Simulation summary

compound  system  method  remark  O-Zr bond length (min) [Å]  maximum O–Zr bond length [Å]  r(O_surf–P_ads) [Å]
OH-terminated m-ZrO2(-111) (4.5 bridging OH nm⁻²)  surface O atom (bonded to 3 Zr, and to P of the adsorbate; 0.6 Å below the adsorbate-free surface's top heavy atom) beside reacted PCl3 (split into ClP (on O) and 2 × Cl (on Zr)), surface coverage 0.75 nm⁻²  r2SCAN+rVV10  other products may be lower  2.34  2.63  1.63